compound; symmetry; system; theory; remark; log₁₀ D*(Be) (value or upper bound, 1200 K, 2% Be vacancies, uMLIP MD) [cm²/s]
Be2C2W; P63/mmc; element: Be, temperature: 1200, vacancies: 2; PET-MAD, by classical dynamics; an upper limit; -7.16